[r2SCAN+rVV10] CeMgPd (space group P-62m): enthalpy of formation = -0.56 eV per atom
[DFT-r2SCAN] ZrFeGe2 (space group Pbam): bulk modulus = 132 GPa
[DFT-r2SCAN] Al4NiHo (space group Cmcm): calculated density = 5.45 g/cm3, E_hull (compound itself excluded from the hull) = -3 meV atom⁻¹, density of states at the Fermi level = 0.32 per eV per atom
[DFT-r2SCAN] CuHf6N4 (space group Cmcm), neutral N vacancy, N-rich: ΔE_f = 3.66 eV
[TDDFT on the F centre (PBE0, in an embedded cluster)] zinc-blende magnesium selenide (space group F-43m): mean F-center absorption energy (TDDFT) = 2.61 eV, TD-DFT energy of the lowest component of the F-centre absorption band = 2.61 eV, F-center band splitting (TDDFT) = 0.00 eV
[DFT-r2SCAN] BeZnSi2P4 (space group I-4), (110) surface: electron affinity χ from a semilocal functional = 4.16 eV, ionization potential (semilocal DFT) = 5.73 eV
[DFT-r2SCAN] Mo2NbTi2 (space group R-3m) (remark: the magnetic order is undecided): magnetic moment per atom = 0.06 μ_B/atom
[DFT-HSE06] NbLiK2O4 (space group P2_1/c): volume = 18.0 A^3/atom
[DFT-r2SCAN] Ir6La4O19 (space group I23): bulk modulus = 137 GPa
[r2SCAN+rVV10] hexagonal Mn5Si3 (space group P6_3/mcm): bulk modulus = 148 GPa
[DFT-r2SCAN] NiTc2Hf3 (space group P4/mmm): bulk modulus = 180 GPa
[MS2] In6Cd3Mg2 (space group C2/m): calculated bandgap = 0.00 eV
[DFT-r2SCAN] Mg3Au6In (space group P21/m), (001) surface: surface energy γ = 0.75 J/m²
[DFT-HSE06] BeMgSi2P4 (space group I-4): calculated bandgap = 1.96 eV
[DFT-r2SCAN] ordered In0.875Al0.125P (110) (space group F-43m): surface energy γ = 0.75 J/m²
[DFT-r2SCAN] Ru3Ta (space group Pm-3m), dilute Au impurity: E_sol(Au) = -0.08 eV, Au solution enthalpy at saturation = -0.08 eV, change in crystal volume on incorporating a single gold impurity = 2.7 Å3
[r2SCAN+rVV10] ZnCa3O4 (space group P4/mmm): calculated density = 4.08 g/cm3, E_hull (compound itself excluded from the hull) = 77 meV atom⁻¹, cohesive energy per atom = 5.26 eV per atom
[DFT-r2SCAN] NbO5As (space group P4/nmm): shear elastic modulus = 53.5 GPa, Young's modulus of elasticity = 137 GPa
[DFT-r2SCAN] ordered W0.75Mo0.25 (331) (space group Fm-3m): workfunction = 4.39 eV
[DFT-r2SCAN] BaReN3 (space group C2/c): volume = 18.9 A^3/atom
[DFT-r2SCAN] Sn3Zn2O8 (space group P6_3mc): calculated bandgap = 2.09 eV
[DFT-r2SCAN] Nd5Ge3C (space group P6_3/mcm): calculated density = 6.88 g/cm3, E_hull (compound itself excluded from the hull) = 86 meV atom⁻¹, density of states at the Fermi level = 0.93 per eV per atom
[r2SCAN+rVV10] Ga2In2K (space group I4/mmm): magnetic moment per atom = 0.00 μ_B/atom
[r2SCAN+DMFT at 600 K with U = 10.1 eV and a fixed double counting, paramagnetic] strontium cobaltite (space group C2/m), u: 10.1, double counting: fixed, kelvin: 600: E_g (DMFT, paramagnetic) = 0.0 eV, maximum persistent local moment μ_loc (one Cartesian component, paramagnetic DMFT) = 0.82 μ_B, largest equal-time local moment along one axis in DMFT = 1.54 μ_B